First-principles data

We ran r2SCAN with HSE06 band edges on Si_Ga in YAg2GaS4 (space group P1, triclinic) (Wyckoff 1a (0.97, 0.58, 0.57), at the chemical potential limit that most favors the defect) and found that its formation energy with Fermi level in mid gap is 0.38 eV.
We ran r2SCAN+rVV10 on C24H20N2O10Pb2 (space group P-1) and found that its layer electron affinity is 2.59 eV, its layer thickness between outermost nuclei is 10.19 Å, its layer spacing in the crystal is 9.01 Å and its shortest contact between layers is 2.37 Å.
We ran r2SCAN with HSE06 band edges on Cl on O's site in GeTa2O6 (space group Cc) (site 4a at 0.42 0.42 0.08) and found that its emission width at 300 K (hole capture at charge 0) is 0.63 eV.
We ran r2SCAN+rVV10 with HSE06 band edges on interstitial H in Ba2AsSe3Br (space group Pnma) (in the growth that favours it most) and found that its formation energy with Fermi level in mid gap is 1.75 eV.
When P_Si in BaZn2Si2O7 (space group Cmcm, orthorhombic) (in the growth limit that most favours this defect) is calculated with r2SCAN with HSE06 band edges, the formation energy with Fermi level in mid gap is -0.08 eV.
We ran DFT-r2SCAN on the N_O–N_O complex in baddeleyite (zirconium oxide) and found that its lowest energy found relative to the nearest pair (charge -2, 3.66 Å apart) is -0.02 eV and its lowest energy found relative to the nearest pair (charge -2, 3.88 Å apart) is -0.05 eV.
When Cu3Cr4(PO4)6(01-1) surface (space group P-1, triclinic) (O-terminated, with half a plane of O, Cu and PO2 beneath) is calculated with r2SCAN+U, the mean surface energy is 1.03 J/m², the filled surface states above valence top is 0.15 eV and the mean tensile surface stress averaged over directions is 1.8 N/m.
We ran r2SCAN+rVV10 on Cs3SbS4·H2O(010) surface (space group P21/c, monoclinic) (terminated by half a plane of S, with Cs, Cs, H, Cs, HO, 3 S, Sb, Sb, 3 S, HO, Cs, H, Cs, Cs and 2 S beneath, from the bulk band edges) and found that its electron affinity is 2.5 eV.
We ran r2SCAN with HSE06 band edges on V_O in BaZn3Sn4O12 (space group Im-3, cubic) (in the growth limit that most favours this defect) (remark: further charges may be stable) and found that its formation energy with Fermi level in mid gap is -0.73 eV.
When Al_Sn in zinc hexafluorostannate (ZnSnF6) (space group R-3, rhombohedral) is calculated with DFT-HSE06 (remark: further charges may be stable), the transition level above valence band (0/-1) is 1.30 eV and the transition level below conduction band (0/-1) is 5.06 eV.
We ran r2SCAN with HSE06 band edges on Sb_Te in Ba2CaTeO6 (space group Fm-3m, cubic) and found that its emission width at 300 K (electron capture at charge 0) is 0.69 eV.
When a random substitutional alloy of YScO3 (space group Ia-3, cubic) is calculated with DFT-HSE06, the calculated band gap is 5.8 eV. Experiment gives YScO3 (phase not stated) a band gap of 5.8 eV (film, co-sputtered on Ge).
We ran DFT-r2SCAN on Fe4Al3Ge(001) surface (space group P4/mmm, tetragonal) (terminated by half a plane of Ge, with Fe beneath) and found that its work function is 5.0 eV.
When interstitial Li diffusion in Li2TaNbO6 (space group R3, rhombohedral) (ion charge: 1, path: the easiest) is calculated with HSE06 on a learned potential's paths, the migration barrier is 0.72 eV.
When the (102) surface of Cu2BeSiS4 (space group I-42m) (ending in Cu2BeSiS4 over Cu2BeSiS4, from the bulk band edges) is calculated with DFT-HSE06, the ionization energy is 6.1 eV.
We ran r2SCAN with HSE06 band edges on Al2CS (space group P-4m2, tetragonal) and found that its p type limit above valence band is 1.28 eV and its n type limit below conduction band is -1.78 eV.